Computed values

Cu Σ7(123) GB with interstitial O at site 1 by LDA (SIESTA, on a learned potential's structure, single-ζ) -> grain boundary specific resistivity 0.819 fΩ m²
a Σ5(310) grain boundary in Cu by r2SCAN (our DFT code, on a learned potential's structure, cutoff ev: 520, lead ang: 28, mesh ang: 30, transmission mesh ang: 130) -> grain boundary specific resistivity 0.153 fΩ m²
grain boundary on the (10-13) plane in Ru by LDA (CP2K, unrelaxed, basis: double-ζ polarised, mesh ang: 28, reach ang: 12, transmission mesh ang: 130) -> grain boundary specific resistivity 0.314 fΩ m²